Calculated properties

Within r²SCAN on HSE06 geometries, the V_N–B_Si complex in beta-Si3N4 (charge +1, spin 1/2, on the N site with 3 Si at a mean 1.73 Å, about Cs symmetry, nucleus: N with 3 Si at 1.69 to 1.75 Å, 1.69 Å from the atom with the most spin) (remark: this charge is never the stable one) is found to have a quadrupole coupling eQVzz/h of ¹⁴N of -2.00 MHz and a net spin on the atom (in its Voronoi cell) of 0.081 electrons.